First-principles data

r²SCAN predicts that interstitial O next to a vacancy of Ti in TiSi (space group Pnma) (remark: not checked against measurements) has a formation energy above that of the most favorable O site, at the Ti-rich extreme where the formation energy of a native defect falls to zero of 5.56 eV, a formation energy above that of the most favorable O site, at the Si-rich extreme where the formation energy of a native defect falls to zero of 0.00 eV and a ΔEf relative to the most stable O site (midpoint chemical potentials) of 2.05 eV.
GGA-PBEsol predicts that interstitial O next to a vacancy of Si in Pt2Si (space group I4/mmm) (in a hole beside the vacant site) (remark: not checked against measurements) has a formation energy above that of the most favorable O site, at the Pt-rich extreme where the formation energy of a native defect falls to zero of 0.00 eV, a formation energy above that of the most favorable O site, at the Si-rich extreme where the formation energy of a native defect falls to zero of 4.55 eV and a ΔEf relative to the most stable O site (midpoint chemical potentials) of 2.24 eV.
r²SCAN predicts that a pair made of oxygen in an interstitial position and a hafnium-site vacancy in hafnium disilicide (space group Cmcm) (remark: not checked against measurements) has a formation energy above that of the most favorable O site, at the Hf-rich extreme where the formation energy of a native defect falls to zero of 2.20 eV, a formation energy above that of the most favorable O site, at the Si-rich extreme where the formation energy of a native defect falls to zero of 0.00 eV and a ΔEf relative to the most stable O site (midpoint chemical potentials) of 0.81 eV.
r²SCAN predicts that interstitial O next to a vacancy of Al in Al3Lu (space group Pm-3m) (in a hole beside the vacant site) (remark: not checked against measurements) has a formation energy above that of the most favorable O site, at the Al-rich extreme where the formation energy of a native defect falls to zero of 1.81 eV, a formation energy above that of the most favorable O site, at the Lu-rich extreme where the formation energy of a native defect falls to zero of 0.52 eV and a ΔEf relative to the most stable O site (midpoint chemical potentials) of 1.02 eV.
r²SCAN gives a pair made of oxygen in an interstitial position and an aluminum-site vacancy in Cu3Al (space group Pmmn) (with the a axis shorter than b) (remark: not checked against measurements; a lower pair with a displaced host atom isn't counted; only metastable, as the same atoms are lower as a pair) a formation energy above that of the most favorable O site, at the Cu-rich extreme where the formation energy of a native defect falls to zero of 0.75 eV, a formation energy above that of the most favorable O site, at the Al-rich extreme where the formation energy of a native defect falls to zero of 1.42 eV and a ΔEf relative to the most stable O site (midpoint chemical potentials) of 1.05 eV.
RPBE predicts that off-center O on Pt's site in Pt2Al3 (space group P-3m1) (remark: not checked against measurements; a lower pair with a displaced host atom isn't counted) has a formation energy above that of the most favorable O site, at the Pt-rich extreme where the formation energy of a native defect falls to zero of 0.54 eV.